Simulation summary

rev-vdW-DF2//r2SCAN+rVV10 run on hydroxylated m-HfO2(-111) (2.3 terminal OH nm⁻², 2.3 bridging OH nm⁻²), reaction O-H* + SnBr4 → O-SnBr3* + HBr (first ligand exchange), lateral cell size 1.31 nm² (remark: r2SCAN+rVV10 missed its lab check on barriers; a lower path may exist) finished: E_act, referenced to an intermediate = 1.03 eV, transition state energy E_TS referenced to the non-interacting reactants = -0.44 eV, ΔE‡_rev (from an intermediate) = 1.11 eV, overall ΔE‡ including the desorption step (greatest rise from any state to any that follows it) = 1.35 eV
HSE06 ΔSCF run on o-phase Hf0.5Zr0.5O2(100) on an amorphous SiO2 layer, O atom (bonded to 2 Si at 1.62 to 1.64 Å with an angle of 114°; 2.5 Å from the defect's centre; 4.4 Å into the amorphous SiO2 from the interface) at an O vacancy (charge 0; 5.7 Å into the amorphous SiO2 from the interface) in a stack (remark: atoms' shifts narrowly missed their lab check; one small model of the interface; the alloy is an ordered stand-in; includes this model's interface dipole) finished: O 1s core-level shift from the average line within undefected orthorhombic-phase Hf0.5Zr0.5O2 = 1.30 eV
rev-vdW-DF2 run on NH3* → NH2* + H*, Rh(111), 2.5 Me-amd nm⁻² precoverage, 1.57 nm² cell, Me-amd: N,N'-dimethylacetamidinate finished: d_TS(N-H), breaking bond = 1.66 Å, ν‡ (magnitude of the imaginary frequency, fixed slab) = 880 cm-1, net Bader charge of the adsorbate at the transition state = -0.22 e, ΔE_ZPE‡ for the forward reaction = -0.29 eV
r2SCAN + Landauer transport run on H at the Σ3 (111)[1-10] STGB in bcc W, at interstitial sites, 5.75 atoms nm⁻² of solute (remark: this method missed its lab check on pure metals' clean boundaries; may not be converged) finished: Δγ_GB (specific resistance change from the clean GB) = 0.050 fΩ m², specific resistance = 1.52 fΩ m², average probability of electron reflection = 56.3 %, Landauer conductance per unit area = 0.3696 ×10¹⁵ S/m²
CCSD(T)//ωB97X-D3(BJ) run on gas-phase dissociative ionization e⁻ + BMe3(NHMe2) → BMe3 + HNMe2⁺ + 2 e⁻ (remark: not checked against measurements) finished: 0 K thermochemical limit for the reaction = 9.13 eV
HSE run on quartz (O2Si) [P3221], Cu-C pair (Cu_i–C_O), lowest-energy structure taken separately for each charge (remark: the supercell may bias an open shell's anisotropy; not checked against measurements) finished: strain derivative of the formation energy in charge state 0 under tensile biaxial strain in the (001) plane = -106 meV/%, dE_f/dε for uniaxial stress ∥ [100] (ε > 0 in tension, q = 0, min. over orientations) = -68 meV/%, highest slope of formation energy vs. tensile strain among defect orientations, uniaxial stress along [100], charge 0 = -42 meV/%
LAK on r2SCAN geometries run on non-crystalline Ga-Zn oxide of metal composition Ga:Zn = 5:1, Ga atom (bonded to 5 O; to 6 O without the defect; 3.87 Å from the defect) at an O vacancy holding two H (charge +2; as one H on metal and a hydroxyl; the missing O was bonded to 3 Ga; nearest metals Ga at 1.8 Å, Ga at 1.8 Å, Ga at 2.5 Å, Ga at 3.3 Å and Ga at 3.4 Å) (remark: such values missed their lab check; a learned potential made the glass) finished: gallium-71 quadrupolar coupling C_Q = 25.8 MHz
PBE0-D3(BJ) on r2SCAN+rVV10 geometries run on non-crystalline Ga2O3, one N2 molecule (remark: not checked against measurements; a learned potential made the glass) finished: energy of solution at the energetically preferred site (w.r.t. the free gas, negative means bound, median of 5 model cells) = 0.93 eV